Calculated properties

Within PBEsol, inverse spinel Fe₂MgO₄ in Imma is found to have a net magnetic moment of 0.04 μB per atom. When Fe2MgO4 (spinel, Fd-3m) is measured, the saturation moment per atom is 0.157 μB (0 K).
Fe₆PtPd in P6̄m2 was studied in HSEsol, where its net magnetic moment equals 2.45 μB per atom.
Pb₃Mn₂Se₃Te₂ in R3̄m was studied in r²SCAN, where its net magnetic moment equals 1.00 μB per atom.
Within rVV10, In₃Cu₂Ti₃ in P6̄2m (+1.6% (0001) biaxial strain) is found to have a net magnetic moment of 0.00 μB per atom.
PtCo₄Nb in F4̄3m (-1.5% (001) biaxial strain) was studied in GAM, where its net magnetic moment equals 1.02 μB per atom.
Within r²SCAN, FeCo5Li2 in I4/mmm (-2.4% uniaxial strain along [100]) is found to have a net magnetic moment of 1.36 μB per atom.
Within HSE06, Ni₄CuCo₃ in Cm (-3% (001) biaxial strain) is found to have a net magnetic moment of 1.13 μB per atom.
NiPrSi in P4/nmm was studied in r²SCAN, where its net magnetic moment equals 0.85 μB per atom.
Within PBEsol, LaCmBr₃Cl₃ in P6̄ (uniaxial strain ε = +3% along [112̄0]) is found to have a net magnetic moment of 0.88 μB per atom.
MoFe₃ in Pm3̄n (with the lattice vectors of CrFe₃) was studied in MS-B86bl (remark: doubtful), where its net magnetic moment equals 1.41 μB per atom.
Within rev-vdW-DF2, RuCl₂F₆ in R3̄ is found to have a net magnetic moment of 0.22 μB per atom.
Cd₂NiC₁₀N₄O₈H₁₄Cl₄ in P1̄ was studied in DSH (remark: doubtful: the run may have ended in a false, metastable or unconverged electronic or spin state), where its net magnetic moment equals 0.00 μB per atom.
Sn₂CuCo₂Ni in Immm was studied in PBEsol, where its net magnetic moment equals 0.08 μB per atom.
NiAg₉Ta₂ in P4/mmm (with the lattice vectors of Ta₂Pt₉Ni) was studied in PBEsol (remark: doubtful), where its net magnetic moment equals 0.15 μB per atom.
Within HSE06, PdCo₂Fe₂Ni₂ in Cm (R3m configuration, 0% heteroatomic pairs) (remark: doubtful: the cells may be in different spin or electronic states, so their differences needn't come from the stated change) is found to have a net magnetic moment of 1.70 μB per atom.
Within SOGGA, PbCr₇ in I4/mmm (remark: doubtful) is found to have a net magnetic moment of 0.24 μB per atom.
Within r2SCAN+rVV10, Mn₄Sc₂SiGeC₂ in Amm2 ([100], [001] shear strain component = +2.25%) is found to have a net magnetic moment of 0.69 μB per atom.
Within PBEsol, Co3PtCu3 in R3m is found to have a net magnetic moment of 0.72 μB per atom.
Within HSE06, Ag₁₄CoAl in Cmmm is found to have a net magnetic moment of 0.13 μB per atom.
CrGa₂TeO₈ in Cmmm was studied in TM, where its net magnetic moment equals 0.17 μB per atom.
Pd₆CoFe in P4/mmm was studied in PBEsol, where its net magnetic moment equals 0.90 μB per atom.
VFeAs₂O₈F₂ in P1̄ was studied in GAM, where its net magnetic moment equals 0.36 μB per atom.
NiMnGe in P6₃/mmc was studied in LDA, where its net magnetic moment equals 0.79 μB per atom.
Within HSE06, IrRuMoO₆ in P3̄m1 (under 2 GPa pressure) is found to have a net magnetic moment of 0.21 μB per atom.
RhNaF₆ in R3̄ (-0.5% (0001) biaxial strain) was studied in HSE06, where its net magnetic moment equals 0.25 μB per atom.
VNaCs₂I₆ in P3̄m1 was studied in PBEsol, where its net magnetic moment equals 0.20 μB per atom.
Within PBEsol, MoMn₂N in R3m (+2% (112̄0) biaxial strain) is found to have a net magnetic moment of 0.41 μB per atom.
Within SOGGA11, ZnPt₄Fe in P4/mmm is found to have a net magnetic moment of 0.59 μB per atom.
Within LDA, MnPt2Ni4 in C2/m is found to have a net magnetic moment of 0.88 μB per atom.
V3ZrS3Se5 in Cm was studied in rev-vdW-DF2, where its net magnetic moment equals 0.20 μB per atom.
Within v2-sregTM, Co₇Mn₆ in R3̄m (remark: doubtful) is found to have a net magnetic moment of 1.77 μB per atom.
MnTe in F4̄3m was studied in HSE06, where its net magnetic moment equals 2.50 μB per atom.